the splitting of CH2CO* into CH2* and CO* on the CoSi2(111) surface with silicon as the outermost layer was studied in r2SCAN+rVV10//rev-vdW-DF2 (remark: not checked against measurements), where its ΔrE for separately adsorbed species equals -0.18 eV.